DFT results

[HSE06] hexagonal GaN, point defect Na_Ga, charge state +1, 3 unpaired electrons (remark: from a small supercell, whose images affect the defect strongly): distance from Na to N (the 3 nearest N) = 2.21 Å, stretching force constant between Na and N (the 3 nearest N) = 3.7 eV/Å², distance from Na to N (the 4th nearest N) = 2.26 Å, stretching force constant between Na and N (the 4th nearest N) = 2.7 eV/Å²